First-principles data

PBE gives BST 50/50 (BaSrTi$_2$O$_6$) (space group Fm$\bar{3}$m, no. 225) (uniaxial strain ε = +0.5% along [110]) an energy relative to the unstrained cell of 0.246 meV/atom and a uniaxial stress, positive in tension of 1.353 GPa.

r²SCAN gives B2 nickel monoaluminide (space group Pm$\bar{3}$m, no. 221) (uniaxial strain ε = +3.6% along [001]) (remark: doubtful) an energy relative to the unstrained cell of 6.733 meV/atom.

CHGNet 0.3.0 (machine-learned potential) predicts that NaCl-type lanthanum monoarsenide (-3.6% (001) biaxial strain) has an energy relative to the unstrained cell of 22.38 meV/atom and a mean in-plane stress, positive in tension of -3.971 GPa.

SevenNet-l3i5 (machine-learned potential) gives WSiC2 (space group P3m1) (-2.4% biaxial strain in the (0001) plane) an energy relative to the unstrained cell of 19.20 meV/atom and a mean in-plane stress, positive in tension of -10.40 GPa.

GFN1-xTB (tight binding) predicts that Ga5AlN6 (space group Cm) (+1.5% biaxial strain in the (100) plane) has an energy relative to the unstrained cell of 3.504 meV/atom and a mean in-plane stress, positive in tension of 2.857 GPa.

PBEsol gives Ba$_3$ZrTi$_2$O$_9$ (space group P4/mmm, no. 123) (-3.6% (001) biaxial strain, out-of-plane dimension fixed) an energy relative to the unstrained cell of 51.84 meV/atom and a mean in-plane stress, positive in tension of -18.71 GPa.

PBE gives Mg$_3$N$_2$O$_8$ (space group P2$_1$/c, no. 14) (uniaxial strain ε = -1% along [001]) an energy relative to the unstrained cell of 0.505 meV/atom and a uniaxial stress, positive in tension of -1.160 GPa.

PBEsol gives MgAg$_2$In (space group Fm$\bar{3}$m, no. 225) (uniaxial strain ε = -4.5% along [111]) (remark: doubtful) an energy relative to the unstrained cell of 19.98 meV/atom.

EAM (force field) predicts that Mo$_6$PtAl (space group Pm$\bar{3}$, no. 200) (+0.8% (110) biaxial strain) has an energy relative to the unstrained cell of 2.427 meV/atom and a mean in-plane stress, positive in tension of 2.982 GPa.

PET-MAD-S 1.6 (machine-learned potential) predicts that Nb$_2$WMo (space group Cmm2, no. 35) (uniaxial strain ∥ [100]: +1.6%, transverse dimensions constant) has an energy relative to the unstrained cell of 3.395 meV/atom and a uniaxial stress, positive in tension of 3.979 GPa.

PBE gives Ta$_3$Nb$_4$Ru$_7$ (space group P4mm, no. 99) (+0.75% (001) biaxial strain) (remark: doubtful) an energy relative to the unstrained cell of 1.267 meV/atom.

PET-OMat-S (machine-learned potential) predicts that Rh$_3$Co$_7$ (space group P3m1, no. 156) (+1% (0001) biaxial strain) has an energy relative to the unstrained cell of 2.664 meV/atom and a mean in-plane stress, positive in tension of 3.519 GPa.